Computed values

A Ga atom (bonded to 4 O; 3.16 Å from the defect) at an O vacancy holding one H (charge +1; as H on metal; the missing O was bonded to 2 Ga and 1 Zn; nearest metals Ga at 1.6 Å, Zn at 2.3 Å, Ga at 2.8 Å, Ga at 2.8 Å and Ga at 3.2 Å) in amorphous Ga-Zn oxide (Ga:Zn = 5:1) was studied in LAK on r2SCAN geometries (remark: such values missed their lab check; a learned potential made the glass), where its C_Q (e²qQ/h) of ⁷¹Ga equals -11.4 MHz.